orthorhombic Ta<sub>13</sub>W<sub>3</sub> [Amm2], neutral V<sub>W</sub> defect (next to 7 Ta and 1 W), 32-atom cell, W-rich by DFT-r2SCAN → formation energy 3.30 eV
tetragonal TiNb<sub>2</sub>Ge<sub>2</sub> [P4/mbm], neutral V<sub>Ti</sub> defect, 30-atom cell, from the pure elements by DFT-r2SCAN → formation energy 3.07 eV
Cd3HgZn2Se6 [Cm], neutral Se vacancy (next to 2 Cd and 2 Zn), 36-atom cell, from the pure elements by DFT-HSE06 → formation energy 2.92 eV
trigonal YSc<sub>3</sub>C<sub>2</sub>S<sub>2</sub> [P3m1], neutral C<sub>S</sub> defect (next to 3 Sc and 3 Y), 32-atom cell, from the pure elements by DFT (LDA) (remark: doubtful: it includes the strain energy of another functional's geometry) → formation energy 7.02 eV
tetragonal Nb<sub>8</sub>Rh [I4/mmm], neutral C<sub>i</sub> defect, 27-atom cell, Rh-rich by DFT-HSE06 (remark: doubtful: it includes the strain energy of another functional's geometry) → formation energy -0.74 eV
Sn2Si2Ge3 [P1], neutral Ge vacancy (site 5 of 6), 42-atom cell, from the pure elements by DFT-PBEsol (remark: doubtful: a label or description may not fit the structure that was computed) → formation energy 2.40 eV
cubic Ti<sub>4</sub>As<sub>3</sub> [I-43d], neutral V<sub>Ti</sub> defect, 28-atom cell, As-rich by DFT (LDA) (remark: doubtful: it includes the strain energy of another functional's geometry) → formation energy 0.15 eV
monoclinic GaAl<sub>5</sub>N<sub>4</sub>P<sub>2</sub> [Cm], neutral Al<sub>P</sub> defect (site 2 of 2), 24-atom cell, from the pure elements by DFT-r2SCAN → formation energy 4.37 eV
In3GaAl4N8 [Pm], neutral Al vacancy (site 3 of 4), 32-atom cell, from the pure elements by DFT-r2SCAN → formation energy 9.11 eV
monoclinic SnPt<sub>3</sub>Se<sub>8</sub> [C2/m], neutral Pt<sub>i</sub> defect, 24-atom cell, from the pure elements by rVV10 (remark: doubtful: it relaxed to a cell whose proportions differ from the given one's by over 8%) → formation energy 1.15 eV
ZrPtSe2Te2 [P3m1], neutral Zr-on-Pt antisite (next to 3 Se and 3 Te), 36-atom cell, from the pure elements by rVV10 → formation energy -1.23 eV
LiSr4Fe3O12 [Im-3m], neutral Sr vacancy, 40-atom cell, from the pure elements by DFT-HSE06 (remark: doubtful: it includes the strain energy of another functional's geometry) → formation energy 10.58 eV
Sc3In5 [Cmmm], neutral In vacancy (site 1 of 3), 32-atom cell, Sc-rich by SCAN+rVV10 (remark: doubtful: it includes the strain energy of another functional's geometry) → formation energy 0.25 eV
MgHfRh₄Zn₂ [P4/mmm], neutral magnesium vacancy defect, supercell size: 32 atoms, reference: pure elements by vdW-DF3-opt1 → formation energy 3.20 eV
rhombohedral Sr<sub>3</sub>La<sub>4</sub>O<sub>9</sub> [R3], neutral V<sub>O</sub> defect (site 3 of 3), 32-atom cell, from the pure elements by DFT-HSE06 (remark: doubtful: it includes the strain energy of another functional's geometry) → formation energy 6.25 eV
hexagonal HfZrCGe [P-6m2], neutral V<sub>C</sub> defect, 32-atom cell, from the pure elements by DFT-HSE06 (remark: doubtful: it includes the strain energy of another functional's geometry) → formation energy 3.40 eV
GaAl7P7As [Cm], neutral Li interstitial, 32-atom cell, from the pure elements by DFT-r2SCAN → formation energy 0.53 eV
orthorhombic TaCuGe [Pnma], neutral V<sub>Ta</sub> defect, 24-atom cell, from the pure elements by r2SCAN+SOC (remark: doubtful: it includes the strain energy of another functional's geometry) → formation energy 1.62 eV
Ti2RuPt5 [Pbam], neutral Ru-on-Pt antisite (site 3 of 3), 32-atom cell, from the pure elements by DFT-HSE06 (remark: doubtful: it includes the strain energy of another functional's geometry) → formation energy 0.67 eV
monoclinic disodium trithiocarbonate [C2/c], neutral Li<sub>i</sub> defect, 36-atom cell, from the pure elements by DFT-r2SCAN → formation energy -0.64 eV
tetragonal LiSr<sub>2</sub>AgO<sub>4</sub> [P4/mmm], neutral V<sub>Ag</sub> defect, 32-atom cell, from the pure elements by DFT-HSE06 (remark: doubtful: it includes the strain energy of another functional's geometry) → formation energy 3.79 eV
triclinic In<sub>7</sub>P<sub>6</sub>Sb [P1], neutral Sb<sub>i</sub> defect, 28-atom cell, from the pure elements by r2SCAN+rVV10 (remark: doubtful: it includes the strain energy of another functional's geometry) → formation energy 3.28 eV
AgCu8In3 [Cm], neutral In vacancy (next to 3 Ag, 12 Cu and 1 In), 36-atom cell, from the pure elements by DFT-r2SCAN → formation energy 1.68 eV
trigonal ZrWMo<sub>2</sub>S<sub>8</sub> [P3m1], neutral V<sub>S</sub> defect (site 8 of 8), 36-atom cell, from the pure elements by optB88-vdW (remark: doubtful: it includes the strain energy of another functional's geometry) → formation energy 2.58 eV